crystal; symmetry; functional; result; experimental value
BaZnOS; P3m1; HSE06 hybrid DFT; calculated band-gap energy 3.5 eV; BaZnOS (orthorhombic): band gap = 3.9 eV
ordered Ba0.5Sr0.5Al2O4; P-31m; r2SCAN meta-GGA; "d_NN(Al–O) 1.75 Å; d_NN(Sr–O) 2.55 Å; d_NN(Ba–O) 2.97 Å"; -